DFT results

## surface step CH2CHCH2* + O* → CH2CCH2* + OH* on the (321) face of molybdenum
harmonic transition-state theory on rev-vdW-DF2 results
remark: this method missed its lab check on barriers
log10 of the forward rate constant in s⁻¹ (200 °C, per site at unit coverages): -2.7
log10 of the forward rate constant in s⁻¹ (300 °C, per site at unit coverages): 0.0
log10 of the forward rate constant in s⁻¹ (400 °C, per site at unit coverages): 1.8
log10 of the backward rate constant in s⁻¹ (300 °C, per site at unit coverages): 4.9

## the reaction CH3C(C)CHC(CH)CH3* → CH3C(CH)CHC(C)CH2* + H* on Ru(10-15)
harmonic transition-state theory on rev-vdW-DF2 results
remark: this method missed its lab check on barriers
log10 of the forward rate constant in s⁻¹ (200 °C): 12.6
log10 of the forward rate constant in s⁻¹ (300 °C): 12.7
log10 of the forward rate constant in s⁻¹ (400 °C): 12.7
log10 of the backward rate constant in s⁻¹ (300 °C, per site at unit coverages): 9.7